[optB86b-vdW] Ag₆Mg₄SrBa in No. 191 (remark: doubtful: it includes the strain energy of another functional's geometry): energy of mixing from SrMg2Ag3 and BaMg2Ag3 in the P6/mmm structure = -1.246 meV/atom